DFT (r2SCAN) predicts that BaCo<sub>4</sub>As<sub>12</sub> (Im-3) has a C11 of 240 GPa, a C12 of 46.8 GPa and a C44 of 71.5 GPa. DFT (r2SCAN) gives PrRh4B4 (P42/nmc, tetragonal) a C11 of 430 GPa, a C12 of 140 GPa, a C13 of 145 GPa, a C33 of 394 GPa, a C44 of 72.2 GPa and a C66 of 104 GPa. DFT (r2SCAN) predicts that barium molybdate (BaMoO<sub>4</sub>) (P2<sub>1</sub>/m) has a C46 of 0.2 GPa. DFT (r2SCAN) gives TiNi<sub>6</sub>Ga (P4/mmm) a C11 of 289 GPa, a C12 of 164 GPa, a C13 of 177 GPa, a C33 of 276 GPa, a C44 of 138 GPa and a C66 of 130 GPa. DFT (r2SCAN) predicts that Ta<sub>5</sub>Cr (C2/m) has a C44 of 49.8 GPa, a C55 of 59.0 GPa, a C66 of 55.9 GPa, a C15 of -1.0 GPa, a C25 of 5.1 GPa and a C35 of -2.1 GPa. DFT (r2SCAN) predicts that strontium metaborate (SrB<sub>2</sub>O<sub>4</sub>) (P2<sub>1</sub>/c) has a C44 of 93.8 GPa, a C55 of 64.5 GPa, a C66 of 76.0 GPa, a C15 of -13.9 GPa, a C25 of -9.2 GPa and a C35 of -42.9 GPa. DFT (r2SCAN) gives La4IrGe3 (Pmm2) a C44 of 30.1 GPa, a C55 of 18.9 GPa and a C66 of 45.5 GPa. DFT (r2SCAN) predicts that ZrNb<sub>3</sub>Mn<sub>8</sub> (Cm) has a C11 of 218 GPa, a C12 of 24.5 GPa, a C13 of 58.1 GPa, a C22 of 233 GPa, a C23 of 27.8 GPa and a C33 of 213 GPa. DFT (r2SCAN) predicts that V3Te2Se2 (C2/m) has a C44 of 43.8 GPa, a C55 of 36.0 GPa, a C66 of 57.9 GPa, a C15 of -7.3 GPa, a C25 of -0.2 GPa and a C35 of -0.8 GPa. r2SCAN+rVV10 gives SbAsSe3 (Pnma) a C11 of 38.5 GPa, a C12 of 23.5 GPa, a C13 of 22.5 GPa, a C22 of 93.6 GPa, a C23 of 18.3 GPa and a C33 of 41.6 GPa. DFT (r2SCAN) gives Sr2RhSn2 (C2/m) a C44 of 24.1 GPa, a C55 of 23.9 GPa, a C66 of 17.0 GPa, a C15 of -0.1 GPa, a C25 of 6.7 GPa and a C35 of -5.2 GPa. r2SCAN+rVV10 predicts that antimony (Sb) (Imm2) has a C44 of 7.9 GPa, a C55 of 7.8 GPa and a C66 of 11.8 GPa.